Calculations on W on Hf's site in HfO2 (Pca21) (charge -1, spin 3/2, about C1 symmetry, nucleus: W with 6 O at 2.07 to 2.23 Å, part of the defect and with the most spin) with HSE (remark: the electron may be partly the host's own) yield a Voronoi atomic spin population ρ of 2.236 electrons, an atomic s spin population ρ_s (PAW sphere) of 0.116 electrons, an atomic p spin population ρ_p (PAW sphere) of 0.005 electrons, an integrated d spin density inside the atomic PAW sphere of 2.072 electrons and an atomic f spin population ρ_f (PAW sphere) of 0.002 electrons.